a-InGaZnO (In:Ga:Zn = 3:1:2), O atom (neighbours In at 2.03 Å (which has 5 O), Ga at 2.08 Å (4 O), In at 2.14 Å (6 O), In at 2.19 Å (6 O); H at 2.29 Å; 2.29 Å from the defect) at interstitial H (charge -1; as H on metal; nearest metals Ga at 1.8 Å, In at 1.8 Å, Zn at 2.9 Å, In at 3.0 Å and In at 3.3 Å) / r2SCAN meta-GGA (remark: such values missed their lab check; a learned potential made the glass; usually not the lowest form at this charge) / quadrupole coupling C_Q of ¹⁷O: -2.63 MHz / field-gradient asymmetry η: 0.48
shorted metal-ferroelectric-metal structure of Pca2_1 Hf0.5Zr0.5O2(001) with Ti-terminated TiN(111) as top and bottom electrodes, 8 cation planes thick, ordered alloy, rock-salt TiN strained to fit the film, abrupt single-domain model, polarization counted from cubic fluorite, with 1 O added for each outermost cation at its top interface, polarized away from the top interface / spin-polarized r²SCAN+rVV10 on geometries relaxed without spin (remark: not checked against measurements; the film became distorted at an interface; the reference film became distorted at an interface; includes any change in the interface's reconstruction) / energy change from the stoichiometric interface (relative to O2 at 0 K, uncorrected): -5.26 eV per O added